{"compound": "ordered Mg₀.₂₅Cd₀.₇₅Se₀.₂₅Te₀.₇₅", "space_group": "P3m1, trigonal", "system": "ε = +1.5% along [112̄0], all other strain components zero", "method": "DFT-PBEsol", "remark": "without LO-TO splitting", "top optical phonon [cm-1]": 257}
{"compound": "aluminum monoxycarbide", "space_group": "R3̄m, rhombohedral", "system": "+2% equibiaxial strain in (112̄0)", "method": "DFT-r2SCAN", "remark": "without LO-TO splitting", "top optical phonon [cm-1]": 752}
{"compound": "ordered Sn₀.₅Ge₀.₅", "space_group": "C2/m, monoclinic", "system": "external pressure of 6 GPa", "method": "DFT-PBEsol", "remark": "without LO-TO splitting", "top optical phonon [cm-1]": 297}
{"compound": "CH4", "space_group": "C2/c", "method": "rVV10", "remark": "without LO-TO splitting", "top optical phonon [cm-1]": 3074}
{"compound": "InGaAlAs₃", "space_group": "Cc, monoclinic", "method": "DFT-PBEsol", "remark": "without LO-TO splitting", "top optical phonon [cm-1]": 351}
{"compound": "SnCd₂Zn₃Te₆", "space_group": "P3m1, trigonal", "method": "DFT-HSE06", "remark": "without LO-TO splitting", "top optical phonon [cm-1]": 180}
{"compound": "LuSbBr₆", "space_group": "C2, monoclinic", "method": "PBEsol+D3(BJ)", "remark": "without LO-TO splitting", "top optical phonon [cm-1]": 204}
{"compound": "TiRhCuGa", "space_group": "F4̄3m, cubic", "system": "-2.4% equibiaxial strain in (111)", "method": "DFT-PBEsol", "remark": "without LO-TO splitting", "top optical phonon [cm-1]": 255}